First-principles data

Compound; Symmetry; Theory; Calculated minimum direct energy gap [eV]; Median ħω of optical transitions [eV]
Sb2SO6; Ccce; HSE; 2.785; 7.685